First-principles data

## the gas-phase dissociation CHF2Br → CF2Br + H
r2SCAN-D4//ωB97X-D3(BJ) results
remark: not checked against measurements
bond dissociation energy D_0: 4.02 eV

## aqueous cleavage of the Si-N bond of SiH3-NHSiH3 (a cluster model of hydrogen-rich nitride or polysilazane) by F⁻, 3 extra explicit H2O, [etchant] = 1 M, associative pathway
ωB97M-V/C-PCM//B3LYP-D4 results
remark: this method missed its lab check; the change with temperature is unreliable; rough, as its top isn't a saddle; ωB97M-V's Si-N barriers are far below those from measured etch rates
common logarithm of the transition-state theory (TST) rate per bond per second in 1 molar etchant at 80 °C: 0.2

## the gas-phase dissociative ionization e⁻ + WCp(CO)2(NO) → WCp(CO)2 + NO⁺ + 2 e⁻
PBE0-D3(BJ)//ωB97X-D3(BJ) results
remark: not checked against measurements; a ground state's spin is unsure
reaction threshold energy from thermochemistry at 0 K: 13.71 eV

## the aqueous oxidation of the Si-Si bond of SiH(OH)-Si on an edge of a ten-atom cage cut from silicon and capped with H, as on a (100) face (a cluster model of silicon) by H2O2, 3 further explicit waters, etchant at 1 mol/L, multistep oxidation
LC-ωPBE-D3(BJ)/SMD//B3LYP-D4 results
remark: this method missed its lab check
activation free energy at 25 °C (largest rise from the reactants or any earlier minimum): 105.7 kJ/mol
common logarithm of the transition-state theory (TST) rate per bond per second in 1 molar etchant at 25 °C: -5.7

## Si(111), with one Cl on each top Si atom, after adsorbing 6.9 Cl per nm², reaction 1/2 Cl2(g) → Cl(surface), 1.15 nm² cell
r2SCAN+rVV10 results
remark: this method missed its lab check on metals; a rebuilt layer, which a real surface needn't reach
ΔEr averaged over coverage from 0 to this value: -1.26 eV
mean ΔE_rxn from 5.2 nm⁻² up to this coverage: -1.59 eV

## gaseous CoEt(CO)3⁻, doublet, rearranged, anion of: tricarbonyl(ethyl)cobalt
ωB97X-D3(BJ) results
net atomic charge of cobalt in the Hirshfeld scheme: -0.11 e
Hirshfeld spin density on Co: 0.83

## reduced-density amorphous InGaZnO₄ (ρ = 5.24 g cm⁻³), In atom (bonded to 5 O and 1 H; to 6 O without the defect; 1.86 Å from the defect) at interstitial H (charge -1; as H on metal; nearest metals Zn at 1.8 Å, In at 1.9 Å, In at 2.8 Å, Ga at 2.8 Å and In at 3.1 Å)
r2SCAN meta-GGA results
remark: such values missed their lab check, which had only other elements; a learned potential made the glass; usually not the lowest form at this charge
QCC C_Q for In-115: -270 MHz
ηQ: 0.56

## β-Si₃N₄(0001) with 6.0 × 10¹⁴ NH₂/cm² and 6.0 × 10¹⁴ NH/cm², etch step (*N)2(*NH)GeF + HCl(g) → (*N)2GeClF···*NH2 (HCl adding across the Ge-N back bond (to *NH); Ge in place of the reacting Si atom), 1.50 nm² supercell
HSE06-D3(BJ)//r2SCAN+rVV10 results
computed energy gap Eg of the thin slab with its surface states prior to the reaction: 4.38 eV
highest occupied level of the slab relative to the vacuum level before reaction: -5.09 eV
vacuum-aligned LUMO level of the starting slab: -0.70 eV
computed thin-slab band gap including surface states with the products adsorbed: 4.51 eV